formula; system; theory; energy of the highest occupied molecular orbital [eV]; LUMO energy (may be a diffuse state) [eV]; continuum solvation free energy ΔG_solv [kJ/mol]; electric dipole moment with respect to the center of mass [D]
[GaF₃(OH)(H₂O)]− in water; trigonal bipyramidal, singlet; ωB97M-V/SMD//B3LYP-D4 with no outer waters; -10.891; 0.582; -302.1; 9.22